Crystal & Space group & Theory & Reflectance dip wavelength [nm] & Minimum reflectance of the dip [%] \\
\hline
Mg3Ag7Zn2 & I4/mmm, no. 139 & DFT-r2SCAN & 550 & 67 \\
U2IrC2 & I4/mmm, no. 139 & DFT-r2SCAN & 400 & 45 \\